crystal & space group & functional & remark & energy of mixing ΔE$_{mix}$ (reference states: ZrTe$_2$ and ZrSe$_2$, both in space group P$\bar{3}$m1) [meV per atom] \\
\hline
Zr$_4$Te$_3$Se$_5$ & No. 8 & optB88-vdW & doubtful: it includes the strain energy of another functional's geometry & 10.15 \\